DFT results

DFT (r2SCAN) predicts that the (100) surface of ordered Mg₀.₅Zn₀.₅Se (Pmn2₁, No. 31) (slab thickness = 6.1 Å) has a surface energy of 0.50 J/m2.
hybrid DFT (HSE06) predicts that the (11-20) surface of SnCdCl₆ (R-3, No. 148) (slab thickness = 9.4 Å) has a surface energy of 0.17 J/m2.
DFT-PBEsol gives the (100) surface of KCd2F5 (Immm) (8.7 Å film) a surface energy of 0.50 J/m2.
WC gives the (110) surface of Ta2AuAl (P4mm) (8.0 Å film) (remark: doubtful: it includes the strain energy of another functional's geometry) a surface energy of 2.23 J/m2.
PET-MAD-S 1.6 (machine-learned potential) gives the (0001) surface of gold (R-3m, No. 166) (slab thickness = 14.3 Å) a surface energy of 0.76 J/m2. In experiments on Au (Fm-3m), the mean surface energy is 1.4 J/m² (solid-vapor).
DFT (r2SCAN) gives the (10-10) surface of Ga₃As₂Sb (P31m, No. 157) (slab thickness = 18.5 Å) a surface energy of 0.51 J/m2.
DFT (r2SCAN) gives the (10-10) surface of alpha-nickel monosulfide (slab thickness = 5.9 Å) a surface energy of 0.44 J/m2.
SevenNet-0 (machine-learned potential) predicts that the (001) surface of Pd₈Ir (I4/mmm, No. 139) (slab thickness = 7.7 Å) has a surface energy of 1.33 J/m2.
r2SCAN+SOC predicts that the (010) surface of zirconium monogermanide (Cmcm, No. 63) (slab thickness = 10.1 Å) (remark: doubtful: it includes the strain energy of another functional's geometry) has a surface energy of 1.47 J/m2.
DFT (r2SCAN) gives the (10-10) surface of Ga₂Ni₂YMg (P-3m1, No. 164) (slab thickness = 10.8 Å) a surface energy of 1.84 J/m2.
TM gives the (010) surface of Ga₂CoMg (P2₁/c, No. 14) (slab thickness = 7.1 Å) (remark: doubtful: it includes the strain energy of another functional's geometry) a surface energy of 1.87 J/m2.
SevenNet-l3i5 (machine-learned potential) predicts that the (100) surface of BiAu₂Y₂ (P4/mbm, No. 127) (slab thickness = 3.9 Å) has a surface energy of 0.75 J/m2.
hybrid DFT (HSE06) predicts that the (010) surface of ordered Hg₀.₇₅Zn₀.₂₅S (Cm, No. 8) (slab thickness = 8.1 Å) has a surface energy of 0.22 J/m2.
SCAN+rVV10 predicts that the (110) surface of ordered Cs₀.₂Rb₀.₈Br (I4/mmm, No. 139) (slab thickness = 13.9 Å) (remark: doubtful: it includes the strain energy of another functional's geometry) has a surface energy of 0.15 J/m2.
hybrid DFT (HSE06) gives the (100) surface of Au₈Pd₂Y (C2/m, No. 12) (slab thickness = 21.6 Å) (remark: doubtful: it includes the strain energy of another functional's geometry) a surface energy of 1.07 J/m2.
r2SCAN+D3(BJ)-ATM gives the (100) surface of YSrSe₂F (P4/nmm, No. 129) (slab thickness = 8.1 Å) a surface energy of 0.81 J/m2.
hybrid DFT (HSE06) gives the (010) surface of BiSn₂Ag (P2₁/m, No. 11) (slab thickness = 13.0 Å) (remark: doubtful: it includes the strain energy of another functional's geometry) a surface energy of 0.56 J/m2.
DFT-PBEsol predicts that the (110) surface of CoCrTi₂ (P4/mmm, No. 123) (slab thickness = 6.3 Å) has a surface energy of 2.57 J/m2.
DFT (r2SCAN) predicts that the (11-20) surface of NiRu₃ (P-6m2, No. 187) (slab thickness = 4.0 Å) has a surface energy of 3.11 J/m2.
PET-OMat-S (machine-learned potential) predicts that the (110) surface of Al₄NiPtRu₂ (P4/mmm, No. 123) (slab thickness = 6.4 Å) has a surface energy of 1.78 J/m2.
DFT (LDA) predicts that the (11-20) surface of CsLiZrF6 (P312) (5.5 Å film) (remark: doubtful: it includes the strain energy of another functional's geometry) has a surface energy of 0.31 J/m2.
PET-OMat-S (machine-learned potential) gives the (100) surface of Rh2Cu5 (C2/c) (11.4 Å film) a surface energy of 1.72 J/m2.
r2SCAN+D3(BJ)-ATM gives the (110) surface of Nb₂TaTiN₄ (P4mm, No. 99) (slab thickness = 10.8 Å) a surface energy of 1.67 J/m2.
MACE-MPA-0 (machine-learned potential) predicts that the (010) surface of Sn₂AgNi₃Sb (Cm, No. 8) (slab thickness = 8.2 Å) has a surface energy of 0.84 J/m2.
PET-OMAD-S (machine-learned potential) gives the (10-10) surface of CuZr₆As₂ (P-62m, No. 189) (slab thickness = 6.4 Å) a surface energy of 1.73 J/m2.
DFT-PBEsol gives the (100) surface of CaAgCuSi2 (I-4m2) (6.2 Å film) a surface energy of 1.26 J/m2.
DFT (r2SCAN) gives the (11-20) surface of Nb4B2SnS (P-6m2) (4.9 Å film) a surface energy of 2.43 J/m2.
DFT-PBEsol predicts that the (100) surface of ZnPt₂SrGe (I-4m2, No. 119) (slab thickness = 10.8 Å) has a surface energy of 1.07 J/m2.
HSEsol predicts that the (110) surface of YAl (Pm-3m) (12.6 Å film) (remark: doubtful: it includes the strain energy of another functional's geometry) has a surface energy of 1.27 J/m2.
DFT-PBEsol gives the (100) surface of ordered Cd₀.₂Zn₀.₈S₀.₂Se₀.₈ (I-4m2, No. 119) (slab thickness = 8.0 Å) a surface energy of 0.39 J/m2.
DFT-PBEsol gives the (10-10) surface of Ag₃MgCa₂ (P-3m1, No. 164) (slab thickness = 8.7 Å) a surface energy of 0.80 J/m2.
PET-OMat-S (machine-learned potential) predicts that the (110) surface of W₃Fe (Fm-3m, No. 225) (slab thickness = 6.5 Å) has a surface energy of 2.75 J/m2.